DFT results

hydroxylated α-Al2O3(0001), with 15.3 bridging OH per nm², one impact of a neutral 25 eV Ar atom, incident along the normal, aimed at a point 0.1 Å from the highest Al atom, on a line that passes 1.63 Å from H 0.8 Å above the top and 1.67 Å from H 0.8 Å above the top, slab at 0 K by r2SCAN molecular dynamics (remark: the total energy wasn't well conserved; one trajectory, not a mean) -> energy of the most energetic Al recoil in the target 4.56 eV, energy of the most energetic O recoil in the target 2.23 eV, energy of the most energetic H recoil in the target 0.34 eV